First-principles data

| formula | symmetry | functional | remark | enthalpy of formation [eV/atom] |
|---|---|---|---|---|
| Pd3PtW2 | Pmm2 | MS0 | doubtful: it includes the strain energy of another functional's geometry | -0.21 |
| Ba4As2S | Fd-3m | WC | doubtful: it includes the strain energy of another functional's geometry | -1.28 |